Computed values

Ta2Pd9Ag in I4/mmm / r2SCAN / theoretical band gap 0.0 eV